| formula | space group | theory | static dielectric constant κ |
|---|---|---|---|
| YAg3Te3 | R-3 | r2SCAN and r2SCAN+rVV10 | 17.0 |